Calculated properties

crystal; system; method; remark; result
α-cristobalite SiO2(101) with 4.9 single silanols per nm²; "reaction La-O-H* + SiH(NMe2)3 → La-O-SiH(NMe2)2* + HNMe2 (next cycle's ligand exchange; following O-H* + LaCp3 → O-La(C5H5)2* + CpH and then O-La(C5H5)2* + H2O → O-La(C5H5)(OH)* + CpH and then O-La(C5H5)(OH)* + H2O → O-La(OH)2* + CpH; the grafted La is bonded to two O and two OH of the surface), 1.63 nm² cell"; HSE06-D3(BJ)//r2SCAN+rVV10; "r2SCAN+rVV10 missed its lab check on barriers; a higher saddle may lie on the way; the reference surface relaxed to a lower form; the starting fragment isn't quite the equation's"; "barrier height ΔE‡ referenced to the adsorbed reactant state 0.59 eV; ΔE_TS (vs. separated reactants) -0.85 eV"
Ge(111) with a monolayer of H (one on each outermost Ge atom); etch step (*Ge)SiH(OH)2 + HF(g) + H2O(g) → *GeH + H2O(g) + SiHF(OH)2(g) (HF breaking the last Si-Ge back bond, with H2O as the proton's relay), 1.25 nm² cell; RPBE//r2SCAN+rVV10; r2SCAN+rVV10 missed its lab check on barriers; "ΔE‡ relative to the adsorbed reactants 1.16 eV; ΔE_TS vs. isolated reactants 0.54 eV; E(TS) − E(adsorbed products) 1.99 eV"